Simulation summary

r2SCAN gives a defect pair of a silver substitutional on zinc and an aluminum substitutional on zinc in wurtzite ZnO in P63mc, #186 (charge +1, C1 symmetry, local vibrational mode: the 6th highest of 8, in a phonon gap) a polar angle θ of the displacement relative to c (defect Al) of 81 °.